theta-aluminum oxide, Al-site Ga next to an O monovacancy, charge +1, spin 1/2, on the Al site with 4 O at a mean 1.77 Å and the O site with 3 Al at a mean 1.83 Å, about Cs symmetry, nucleus: Ga with 3 O at 1.83 to 1.87 Å, part of the defect and with the most spin / DD-PBE0 on HSE06 geometries (remark: this charge is never the stable one) / ⁶⁹Ga quadrupolar coupling constant C_Q: 15.7 MHz / integrated spin magnetization in the atom's Voronoi volume: 0.491 electrons